At the rVV10 level, Pt1 S3 Se3 Zr2 [P3m1] (remark: doubtful: the gap is so narrow that the bands may be inverted) shows a direction-averaged hole mass m_h (harmonic mean) of 0.657 m₀.
According to r2SCAN meta-GGA, As1 Mn3 Pt1 [P-4m2] has a ΔH_f of -0.15 eV/atom.
At the WC level, ordered CaS0.5Se0.5 [R-3m] ((0001) plane strained biaxially by -1.5%) shows an atomic volume of 23.4 Å³/atom.
At the PBEsol+DMFT level, Co1 Ir2 Zr1 [C2/m] shows a max. long-lived d moment (PM state) of 0.365 Bohr magnetons, a max. instantaneous d moment of 1.503 Bohr magnetons and a ratio of the quasiparticle effective mass to the band mass of 1.329.
According to BLYP, akimotoite (magnesium metasilicate) ([1-100] axis strained uniaxially by +1.5%) has a theoretical band gap E_g of 6.29 eV. As measured, unstrained MgSiO3 (enstatite, Pbca) has a band gap of 8.8 eV (300 K, normal-incidence specular reflectance).
At the GAM level, Cu1 K1 Na2 O2 [I4/mmm] shows a theoretical direct gap E_g,dir of 1.857 eV.
According to DFT-LDA, Cu2 S3 Si1 Te1 Zn1 [Cm] has an atomic volume of 19.0 Å³/atom.
At the PET-MAD-S 1.6 (machine-learned potential) level, Au4 Ba2 Cd2 Hg1 Zn1 [C222] shows a lowest zone-center optical phonon frequency (negative if imaginary) of 36.95 cm-1.
According to r2SCAN+SOC, Gd2Si2O7 [C2/m] (+1.5% biaxial strain in the (100) plane, other dimensions held) has a maximum site-projected spin moment of 6.733 Bohr magnetons and a maximum absolute site-resolved orbital moment m_orb of 0.004 Bohr magnetons.
At the HSE06 hybrid DFT level, ordered Ba0.8Ca0.2Se [R-3m] (remark: without LO-TO splitting) shows a maximum zone-center phonon frequency (no LO-TO splitting) of 215 cm-1.
According to optB88-vdW, WCuAl [Imma] (on the lattice of TaCuAl) has a DOS near E_F (about ±0.2 eV) of 0.353 states/eV per atom.
At the r2SCAN meta-GGA level, beta-strontium cyanamide (remark: doubtful: two programs disagree under PBEsol) shows a CTE ∥ c at room temperature of -2.663 ×10⁻⁶ K⁻¹.
According to PET-OMat-S (machine-learned potential), Fe2 N1 Sc1 W1 [P4/mmm] has a ΔH_f of -0.13 eV/atom.
According to vdW-DF3-opt1, Nb11 Ru1 [Immm] has an atomic volume of 17.2 Å³/atom.
According to r2SCAN meta-GGA, Ag1 Pt2 Ta1 [P4/mmm] has a ρ_0λ within the basal plane of 11.34 10⁻¹⁶ Ω m² and a ρ_0 × λ (∥ c) of 12.02 10⁻¹⁶ Ω m².
According to SevenNet-l3i5 (machine-learned potential), Br4 Cl2 Hf1 K2 [C2/m] has an atomic volume of 34.1 Å³/atom.
According to MACE-MPA-0+D3(BJ) (machine-learned potential), Al2 Ga2 Se1 Te5 [Cm] has a polycrystalline shear modulus in the Voigt-Reuss-Hill approximation of 16.53 GPa, an E_Hill of 42.42 GPa, a highest zone-center phonon frequency of the computed cell of 262.6 cm-1, an energy of mixing ΔE_mix (reference states: GaAlSe3 and GaAlTe3, both in space group Cmc21) of 8.997 meV per atom and a ν_H of 0.283.
At the AM05 level, Ir2 O8 Ta1 V1 [Immm] ((001) plane strained biaxially by -1%) shows a theoretical band gap E_g of 0.00 eV.
According to HSE06 hybrid DFT, Cu4 Ge1 Hg2 S8 Si1 [Pm] ([100] axis strained uniaxially by +1%) has an atomic volume of 20.0 Å³/atom.
According to GGA-PBEsol, rock-salt barium oxide has a longitudinal wave velocity of the polycrystalline aggregate of 4.571 km s⁻¹, a shear sound speed (polycrystalline) of 2.474 km s⁻¹ and a θ_D from the mean sound velocity of 299.5 K. In the lab, it shows a longitudinal speed of sound of 4.523 km/s (rock salt, 298 K, adiabatic, Hill average of single-crystal constants, ultrasonic pulse), a transverse speed of sound of 2.43 km/s (rock salt, 298 K, adiabatic, Hill average of single-crystal constants, ultrasonic pulse) and a Debye temperature of 296.4 K (rock salt, 280 K, from elastic constants, Hill average of single-crystal constants).
According to HSE06 hybrid DFT, ordered Mg0.5Hg0.5Se [I-42d] has an atomic volume of 27.8 Å³/atom.
According to r2SCAN meta-GGA, Au1 Cs5 O2 Te1 [P4/mmm] has a crystal density of 4.826 g/cm³, an average nearest-neighbour interatomic distance of 2.769 Å, a cell parameter a of 5.988 Å and a lattice parameter c of 9.798 Å.
According to PET-OMat-S (machine-learned potential), ZrNbTi2N4 [Pmm2] has an atomic volume of 10.6 Å³/atom.
According to HSE06 hybrid DFT, Al6 Ca1 Cu1 [P4/mmm] has an incompressibility of 72 GPa.
At the MS-B86bl level, Ag1 Ba1 Pd2 Pt2 [Imm2] (remark: doubtful: it includes the strain energy of another functional's geometry) shows a ΔH_f of -0.27 eV/atom.
According to OFR2, rock-salt tin arsenide has a DOS near E_F (about ±0.4 eV) of 0.361 states/eV per atom.
According to MACE-MPA-0 (machine-learned potential), Cu3 La1 Si1 [P4mm] (remark: without LO-TO splitting) has a maximum zone-center phonon frequency (no LO-TO splitting) of 302 cm-1.
At the PET-MAD-S 1.6 (machine-learned potential) level, N3 Nb4 [R-3m] shows an atomic volume of 12.1 Å³/atom.
At the HSE06 hybrid DFT level, Al1 B1 O4 Zn1 [I-4] ((001) plane strained biaxially by -0.8%) shows a theoretical band gap E_g of 6.10 eV.
At the PBEsol+SOC level, B1 Br1 Mg2 N2 [C2/c] shows a lowest zone-center optical phonon frequency (negative if imaginary) of 58.18 cm-1.
According to r2SCAN+D3(BJ)+SOC, Y4LiZn [P4/mmm] has a theoretical band gap E_g of 0.00 eV.
At the HISS level, Pd2 Re1 [Cmcm] (fixed ReNi2 cell) shows a theoretical band gap E_g of 0.00 eV.